DFT results

With r2SCAN, we obtain for Fe3Ge [Pm-3m] (-1% uniaxial strain along [111]) a calculated band gap Eg of 0.00 eV.

With HSE06, we obtain for CuInSi2O6 [R32] (remark: without LO-TO splitting) a highest optical phonon frequency at Γ of 854 1/cm.

With HSE06, we obtain for Cd2Hg4STe5 [P3m1] (+0.5% uniaxial strain along [1-100]) a calculated band gap Eg of 0.00 eV.

With MS-B86bl, we obtain for PbVO2 [R-3m] (+2% uniaxial strain along [1-100]) a magnetic moment per atom of 0.45 μB/atom.

Calculations on TiV2SiC4 [P3m1] with LDA+SOC yield a density of states within about 0.2 eV of the Fermi energy of 0.551 states/eV per atom.

With PBEsol, we obtain for ZrLiNO [Pmmn] a frequency of the lowest Γ-point optical mode (negative values denote imaginary frequencies) of 124.8 1/cm, an ε∞ (isotropic average) of 6.656 and an isotropically averaged refractive index n(λ → ∞) of 2.580.

With r2SCANh, we obtain for ordered LiIn0.5Ga0.5Te2 [I-42m] a volume per atom of 31.1 Å3/atom.

With PBEsol, we obtain for HfSc2B6 [P6/mmm] a K0 of 221 GPa.

Calculations on Ca6Se3S2 [C2/m] with HSE06 yield a frequency of the highest optical mode at Γ in the computed cell of 254.3 1/cm and a ΔH_mix relative to Ca6S5 (C2/m) and Ca6Se5 (C2/m) of 6.766 meV/atom.

With PBEsol, we obtain for ordered Rb1.75Li0.25O [P-43m] (remark: doubtful: the cell and its end members may not have kept one structure) a ΔH_mix relative to Li2O (Fm-3m) and Rb2O (Fm-3m) of 142.3 meV/atom.

Calculations on In4AlN2As3 [R3m] with HSE06 yield a formation energy of -0.09 eV per atom.

With PBEsol, we obtain for Ir2MoTa [Pmmm] a volume per atom of 15.1 Å3/atom.

Calculations on Bi3InSb4O12 [P1] with SevenNet-l3i5 (machine-learned potential) (remark: doubtful: it relaxed to a cell whose proportions differ from the given one's by over 8%) yield a volume per atom of 19.8 Å3/atom.

Calculations on KBeAs [P-6m2] with r2SCAN yield a frequency of the lowest Γ-point optical mode (negative values denote imaginary frequencies) of 109.6 1/cm, a lattice thermal conductivity (κxx + κyy + κzz)/3 at 300 K of 13.34 W m⁻¹ K⁻¹, an in-plane (⊥ c) lattice thermal conductivity at 300 K of 17.95 W m⁻¹ K⁻¹, a c-axis κ_lat at 300 K of 4.138 W m⁻¹ K⁻¹ and an orientation-averaged phonon thermal conductivity at 300 K for isotopically pure material of 13.64 W m⁻¹ K⁻¹.

Calculations on Ga3Co2Ni [P4/mmm] with PBEsol yield a volume per atom of 11.6 Å3/atom.

Calculations on ZnCaSe2 [R-3m] with SG4 yield a frequency of the lowest Γ-point optical mode (negative values denote imaginary frequencies) of 88.97 1/cm.

With PET-OMAD-S (machine-learned potential), we obtain for WMoPt2 [I4/mmm] a K0 of 294 GPa.

Calculations on Ru2Si [Fm-3m] (at 12 GPa) with r2SCAN yield a frequency of the lowest Γ-point optical mode (negative values denote imaginary frequencies) of 215.6 1/cm.

With r2SCAN+D3(BJ), we obtain for BiSb3P4S4 [P1] a lattice parameter a of 6.002 Å, a unit-cell parameter b of 7.486 Å, a c of 8.055 Å, a density of 4.317 g cm⁻³ and an average nearest-neighbor distance of 2.263 Å.

With r2SCAN, we obtain for ordered Sc0.25In0.25Al0.5N [P2/m] a formation energy of -1.16 eV per atom.

Calculations on TaLa2NaS6 [P21/c] with r2SCAN yield an ε∞ (isotropic average) of 7.435 and an isotropically averaged refractive index n(λ → ∞) of 2.727.

With vdW-DF3-opt1, we obtain for AgK4RbSb2 [R-3m] a volume per atom of 36.1 Å3/atom.

With PBEsol, we obtain for LaIrSiP [P4/nmm] an elastic stiffness coefficient c33 of 199.4 GPa, an elastic stiffness coefficient c44 of 43.49 GPa, a Poisson's ratio from the Hill-averaged bulk and shear moduli of 0.264, a longitudinal acoustic velocity (polycrystalline average) of 4.988 km s⁻¹, a polycrystalline transverse sound velocity of 2.822 km s⁻¹ and a ΘD (elastic) of 347.8 K.

Calculations on La6AsPSe4 [C2/m] with r2SCAN yield a lattice parameter a of 22.50 Å, a unit-cell parameter b of 4.316 Å, a c of 7.492 Å, a density of 6.073 g cm⁻³, an average nearest-neighbor distance of 3.024 Å and a β angle of the conventional unit cell of 109.4 °.

Calculations on AuRaTeF [P4/nmm] with HSE06 yield a me* of 0.32 m0.

With PBEsol, we obtain for MnCu2SiS3Te [Cm] (remark: not the ground state) a formation energy of -0.37 eV per atom.

Calculations on ordered Hg0.5Zn0.5Te [P-4m2] (-1.5% biaxial strain in the (001) plane) with SOGGA11-X yield a calculated min. direct gap of 2.518 eV.

With PBEsol, we obtain for PtGeTe [Pmn21] (remark: without LO-TO splitting) a highest optical phonon frequency at Γ of 242 1/cm.

With HSE06, we obtain for TiW2 [Cmme] a calculated band gap Eg of 0.00 eV.

Calculations on ordered AlAs0.2Sb0.8 [Imm2] with HSE06 yield a calculated min. direct gap of 1.587 eV.

Calculations on Zn2Cu2Ca [I4/mmm] with HSE12s yield a calculated band gap Eg of 0.00 eV.

Calculations on Pt4Cd [R-3m] with PBEsol yield a K0 of 236 GPa.